Simulation summary

Task: estimate the B3LYP-D4/C-PCM result for the second transition state in the aqueous cleavage of the Sn-O bond of Sn(OH)3-OSn(OH)3 (a cluster model of SnO2) by Cl⁻ (3 further explicit waters, etchant at 1 mol/L, a path on which the metal first binds the new group; at this point: Sn-O breaks).
Answer: Sn-O distance (bond to the leaving group) 3.213 Å and magnitude of the imaginary frequency 47 cm-1

Q: What does B3LYP-D4/C-PCM give for the second transition state in the aqueous cleavage of the Sn-O bond of Sn(OH)3-OSn(OH)3 (a cluster model of SnO2) by HF2⁻ (1 further explicit water, etchant at 1 mol/L, a path on which the metal first binds the new group; at this point: H transfer)?
A: The Sn-O distance (bond to the leaving group) is 2.070 Å and the magnitude of the imaginary frequency is 118 cm-1.

Task: estimate the B3LYP-D4/C-PCM result for the second intermediate in the aqueous cleavage of the Sn-O bond of Sn(OH)3-OGa(OH)2(H2O) (a cluster model of an oxide of In, Ga, Zn or Sn, such as IGZO or ITO) by H3PO4 (3 further explicit waters, etchant at 1 mol/L, a path on which the metal first binds the new group; at this point: with the bond whole and a new group other than water on the metal).
Answer: Sn-O distance (bond to the leaving group) 2.143 Å

Task: estimate the B3LYP-D4/C-PCM result for the first transition state in the aqueous cleavage of the Sn-O bond of Sn(CH3)(OH)2-OSn(OH)2CH3 (a cluster model of a tin-oxo resist) by HF with H3O⁺ (3 further explicit waters, etchant at 1 mol/L, its parts already together, a path on which the metal first binds the new group; at this point: Sn-F forms).
Answer: Sn-O distance (bond to the leaving group) 2.084 Å, magnitude of the imaginary frequency 75 cm-1, Sn-F distance (forming bond) 2.883 Å and angle between the forming bond and the bond to the leaving group 57 degrees

Task: estimate the B3LYP-D4/C-PCM result for the third transition state in the aqueous cleavage of the Sn-O bond of Sn(OH)3-OSn(OH)3 (a cluster model of SnO2) by F⁻ (1 further explicit water, etchant at 1 mol/L, a path on which the metal first binds the new group; at this point: Sn-O breaks).
Answer: Sn-O distance (bond to the leaving group) 3.309 Å and magnitude of the imaginary frequency 56 cm-1

Task: estimate the ωB97X-D3(BJ) result for gaseous SnO⁺ (doublet, cation of: tin monoxide).
Answer: Sn-O distance 1.967 Å

Task: estimate the ωB97X-D3(BJ) result for gaseous SnOCl⁺ (singlet, rearranged, cation of: chlorooxotin).
Answer: Sn-O distance 1.989 Å, Sn-Cl distance 2.570 Å and Cl-Sn-O angle 42 degrees

Q: What does B3LYP-D4/C-PCM give for the 2nd TS of Sn-O scission in SnO2 wet etching (etchant NH3, water solvent, cluster model Sn(OH)3-OSn(OH)3) (3 further explicit waters, etchant at 1 mol/L, a path on which the metal first binds the new group; at this point: Sn-O breaks)?
A: The Sn-O distance (bond to the leaving group) is 3.181 Å and the magnitude of the imaginary frequency is 47 cm-1.

Task: estimate the B3LYP-D4/C-PCM result for the second transition state in the aqueous cleavage of the Sn-O bond of Sn(OH)3-OSn(OH)3 (a cluster model of SnO2) by H2O2 (keeping its O-O bond) (3 further explicit waters, etchant at 1 mol/L, a path on which the metal first binds the new group; at this point: H transfer).
Answer: Sn-O distance (bond to the leaving group) 2.152 Å and magnitude of the imaginary frequency 330 cm-1

Q: What does B3LYP-D4/C-PCM give for the first intermediate in the aqueous cleavage of the Sn-O bond of Sn(OH)3-OSn(OH)3 (a cluster model of SnO2) by HO2⁻ (keeping its O-O bond) (3 further explicit waters, etchant at 1 mol/L, a path on which the metal first binds the new group; at this point: with the bond whole and a new group other than water on the metal)?
A: The Sn-O distance (bond to the leaving group) is 2.160 Å.

Q: What does B3LYP-D4/C-PCM give for the first intermediate in the aqueous cleavage of the Sn-O bond of Sn(OH)3-OSn(OH)3 (a cluster model of SnO2) by F⁻ (4 further explicit waters, etchant at 1 mol/L, a path on which the metal first binds the new group; at this point: with the bond whole and a new group other than water on the metal)?
A: The Sn-O distance (bond to the leaving group) is 2.373 Å, the Sn-F distance (new bond) is 2.023 Å and the angle between the new bond and the bond to the leaving group is 179 degrees.